First-principles data

compound & space group & system & functional & ε_zz (z normal to the (001) plane) [%] \\
\hline
Cs2SeI4 & I4/mmm, #139 & -1.5% biaxial strain in the (001) plane & r²SCAN & 1.224 \\